With HSE06-D3(BJ)//r²SCAN+rVV10, we obtain for the etch step (*Ge)2(*GeH)Ge(OH) + HBr(g) → (*Ge)2(*GeH)GeBr + H2O(g) (HBr replacing OH) on Ge(100)-(2×1) saturated with coadsorbed OH and H (one of each per dimer, OH in a same-side arrangement along the row) (Ge site (starting bonds O 1.80, Ge 2.44, Ge 2.45, Ge 2.52 Å) whose 1.80 Å bond is broken, cell area 1.28 nm²) (remark: r2SCAN+rVV10 missed its lab check on barriers; a higher saddle may lie on the way; a proton is already shared or passed in the adsorbed state; the saddle covers only a later part of the step) an activation barrier relative to the adsorbed reactants of 0.21 eV.

With RPBE//r²SCAN+rVV10, we obtain for the etch step Cl2(g) → Cl (on a further Si) + Cl (on the site's own Si and its neighbour Si), with the surface's Si-Si and Si-Si parted (the first reaction of Cl2 near the Si-Si back bond of (*Si)(*SiH)2SiCl) on Si(110), with one H on each top Si atom (1.25 nm² cell) (remark: r2SCAN+rVV10 missed its lab check on barriers; a lower path may exist; another bond may react more easily) an activation barrier relative to the adsorbed reactants of 0.76 eV, a transition-state energy relative to the separated reactants of 0.92 eV, a reverse activation barrier of 0.74 eV and an overall reaction barrier, taken as the greatest climb from any state to one after it of 0.92 eV.

With r²SCAN+rVV10, we obtain for the etch step (*O)SiF3 + Cl2(g) → *OCl + SiClF3(g) (Cl2 breaking the last Si-O back bond; once the site has reacted with 1 HF) on F-covered α-quartz SiO2(0001) at 9.7 F nm⁻² (lateral cell area of 1.44 nm²) (remark: this method missed its lab check on barriers; a lower path may exist) an activation barrier relative to the adsorbed state of 2.77 eV, a transition-state energy relative to the separated reactants of 2.52 eV, a reverse activation energy from the adsorbed products of 1.27 eV and an overall energy barrier, desorption included (largest energy rise from any state to any later state) of 2.77 eV.

With ωB97M-V//r²SCAN+rVV10, we obtain for the ligand transfer F* + Ga(NMe2)3 → NMe2* + GaF(NMe2)2, which hands NMe2 to a top Al atom (originally bonded to 2 O and 2 F) on fluorine-passivated α-Al2O3(0001) with 10.2 fluorine atoms per nm² (lateral cell area of 1.37 nm²) (remark: r2SCAN+rVV10 missed its lab check on barriers; a higher saddle may lie on the way; a lower path may exist; the saddle may be that of another motion; the starting site has a lower form) an activation barrier relative to the adsorbed state of 1.64 eV, a transition-state energy relative to the separated reactants of -0.79 eV, a reverse activation energy from the adsorbed products of 1.10 eV and an overall energy barrier, desorption included (largest energy rise from any state to any later state) of 2.46 eV.

With RPBE//r²SCAN+rVV10, we obtain for the reaction N-H* + Ir(acac)3 → N-Ir(acac)2* + Hacac (first ligand exchange) on β-Si3N4(0001) with 6.0 surface NH2 and 6.0 surface NH species per square nanometre (1.50 nm² slab cell) (remark: r2SCAN+rVV10 missed its lab check on barriers) a kinetic barrier, largest minimum-to-TS energy rise of 2.72 eV and a reverse barrier (largest rise from a minimum to a saddle) of 0.71 eV.

With rev-vdW-DF2//r²SCAN+rVV10, we obtain for the reaction SiH3(NiPr2) → SiH3* + NiPr2* (dissociative adsorption) on unpassivated InAs(110) surface (1.57 nm² slab cell) (remark: r2SCAN+rVV10 missed its lab check on barriers; a lower path may exist) an activation barrier relative to the adsorbed state of 1.38 eV, a transition-state energy relative to the separated reactants of 0.76 eV, a barrier for the reverse reaction of 0.66 eV and an effective energy barrier (largest climb from any state to any later state on the path) of 1.38 eV.

With r²SCAN+rVV10, we obtain for the reaction SH* → S* + H* (decomposition of an adsorbed fragment; the group's H moves to a surface Si atom that is two bonds from its site) at the two atoms of one dimer (Si-SH and Si-H) on otherwise clean Si0.5Ge0.5(001)-(2×1) strained to the Si lattice constant (−2.0%) (2.36 nm² slab cell) (remark: this method missed its lab check on barriers; one random arrangement of the alloy; the reference surface relaxed to a lower form) an energy barrier of 0.63 eV and a barrier for the reverse reaction of 0.45 eV.